| Crystal | Symmetry | Theory | Remark | Harmonic mean of the directional hole effective masses [m_e] |
|---|---|---|---|---|
| La3HF2Cl6 | Cm | rVV10 | doubtful | 4.239 |